First-principles data

crystal; symmetry; theory; remark; ΔEf [eV per atom]
Co3NiSi4; R3; PBE; doubtful: it includes the strain energy of another functional's geometry; -0.54